Computed values

Formula  Space group  expt.  Theory  Result
NaCoF3  Pnma  ordered moment 3.4 μB (for Co, 4.2 K)  r2SCAN+U  max. atomic moment 2.64 μ_B; magnetic polarization J 0.00 T; E(lowest non-FM order) − E(FM) -29 meV per magnetic atom
Tl2Ag2GeTe4  No. 42  -  r2SCAN+rVV10  magnetic moment 0.00 μB/atom
LiInSe2  No. 164  -  HSEsol  formation energy from the elements -0.94 eV atom⁻¹
GeH2Br2  P21  -  rev-vdW-DF2  magnetic moment 0.00 μB/atom
NS2O2  No. 8  -  r2SCAN+D4  crystallographic density D_x 2.23 g/cc; energy above the lowest-energy combination of other phases 296 meV per atom
AuAl  No. 62  AuAl (phase not stated): formation enthalpy -18.5 kcal/mol (298 K)  r²SCAN  formation energy from the elements -0.41 eV atom⁻¹
Fr2TiF6  No. 186  -  HSE06  magnetic moment 0.00 μB/atom
MgSc2O4  No. 227  -  r²SCAN  formation energy from the elements -3.56 eV atom⁻¹
PO2  No. 160  -  PBE  atomic volume 18.9 Å^3/atom
CsLiBi2S4  No. 63  -  PBE  formation energy from the elements -0.77 eV atom⁻¹
tetragonal PdO  P42/mmc  density 8.3 g/cm³, cohesive energy 741 kJ/mol (heats of formation)  PBE  crystallographic density D_x 7.88 g/cc; cohesive energy 3.87 eV atom⁻¹; N(E_F) 0.26 per eV per atom
Sr2NiH4  Pnma  -  DD-r2SCANH with spin-orbit coupling  calculated band gap 2.52 eV